First-principles data

Compound; Space group; System; Theory; Result
Li23Sr6(110) surface; Fm-3m; terminated by half a plane of Li, with 2 Sr beneath; r²SCAN; surface energy 0.5 J/m2
Ge3TeSe2; P3m1; interstitial H; r²SCAN+rVV10 with HSE06 band edges; "transition level above valence band (+1/-1) 0.38 eV; transition level below conduction band (+1/-1) 0.31 eV"